O6 Pb1 Sn1 Sr1 Zr1 in F-43m
functional: r²SCAN
remark: doubtful
average electron effective mass: 0.40 mₑ

O6 Pb1 Sc2 Sn1 in R3, strained +4.5% in shear between [1-100] and [11-20]
functional: PBEsol
average electron effective mass: 0.76 mₑ

Br4 Cu1 Ga1 in P2/m
functional: PBE+D3(BJ)
remark: doubtful: the gap is so narrow that the bands may be inverted
average electron effective mass: 1.28 mₑ

orthorhombic CsCaI3
functional: revPBE
average electron effective mass: 0.79 mₑ

GaAlO3 in Cm, +1% uniaxial strain along [010]
functional: PBE
average electron effective mass: 0.31 mₑ

SrGa2Se4 in Cccm, +2.4% biaxial strain in the (010) plane, other dimensions held
functional: r²SCAN
average electron effective mass: 0.41 mₑ

O10 Ta3 V1 in Pm
functional: PBE
remark: doubtful
average electron effective mass: 2.63 mₑ

Al1 As2 Ga2 Sb1 in Cm, -1% equibiaxial strain in (001)
functional: SCAN
average electron effective mass: 0.06 mₑ

In1 O7 Sc1 Si2 in C2/m
functional: PBEsol
average electron effective mass: 0.48 mₑ

Ga1 Li1 S1 Se1 in I212121
functional: PBEsol
average electron effective mass: 0.28 mₑ

S4 Sn1 Sr2 in Ama2
functional: PBEsol
average electron effective mass: 0.41 mₑ

W3MoO12 in Pmm2, +2.25% biaxial strain in the (001) plane
functional: PBE
remark: doubtful
average electron effective mass: 0.24 mₑ

H4 Mg3 O5 in P-3m1, uniaxial ε_[1-100] = +2%, ε_⊥ = 0
functional: r2SCAN+D3(BJ)
average electron effective mass: 0.45 mₑ

Ba3Zr2O7 in I4/mmm, +1.5% shear strain between [110] and [001]
functional: optB88-vdW
average electron effective mass: 0.52 mₑ

Pt1 S4 Zr1 in P2/m
functional: WC
average electron effective mass: 0.42 mₑ

Ge1 O8 Si2 Zr1 in Pm
functional: PBEsol
average electron effective mass: 0.66 mₑ